Computed values

| Formula | Space group | Theory | Remark | Formation enthalpy [eV per atom] | experimental value |
|---|---|---|---|---|---|
| Al1 As1 Ga1 Sb1 | R3m | MACE-MPA-0 (machine-learned potential) | - | -0.3 | - |
| YSc2GaN4 | R3m | GGA-PBE | - | -1.3 | - |
| half-Heusler TiNiGe | F-43m | MACE-MPA-0 (machine-learned potential) | - | -0.6 | - |
| AlB2-type TaB2 | P6/mmm | GGA-PBEsol | - | -0.7 | formation enthalpy = -209.2 kJ/mol, or -0.7227 eV/atom (hexagonal, 298 K) |
| Al2 Pb1 Se6 Zr1 | I-42m | GGA-PBE | - | -0.6 | - |
| Fe2 Mn2 N1 | Cmmm | MACE-MPA-0 (machine-learned potential) | - | -0.1 | - |
| B2 C1 Er1 Ni2 | I4/mmm | MACE-MPA-0 (machine-learned potential) | - | -0.5 | - |
| Li2AgIn | Fm-3m | GGA-PBEsol | - | -0.3 | - |
| Cu1 Ga1 O2 | R3m | LDA | - | -1.3 | - |
| I2 In2 P2 Zn1 | R3m | r²SCAN | doubtful: it includes the strain energy of another functional's geometry | -0.3 | - |
| Ag1 Au1 Pd2 Zn2 | P-6m2 | RPBE | doubtful: it includes the strain energy of another functional's geometry | -0.3 | - |
| TaNb2Ru9 | P4/mmm | PET-MAD-S 1.6 (machine-learned potential) | - | -0.2 | - |